Computed values

r2SCAN meta-GGA predicts that Hf2AuAl3 in Fmmm has an interband ε2 at 3 eV of 18 and an interband ε2 at 5 eV of 11. r2SCAN meta-GGA gives MoNi2Rh in I-4m2 an interband ε2 at 0.5 eV of 47, an interband ε2 at 0.75 eV of 42, an interband ε2 at 1 eV of 50, an interband ε2 at 1.25 eV of 45, an interband ε2 at 1.5 eV of 48 and an interband ε2 at 2 eV of 40. r2SCAN meta-GGA gives NdPdSb2 in P4/nmm an interband ε2 at 3 eV of 12 and an interband ε2 at 5 eV of 7.7. r2SCAN meta-GGA gives LaAu4Sn6 in I-42m an interband ε2 at 3 eV of 14 and an interband ε2 at 5 eV of 4.2.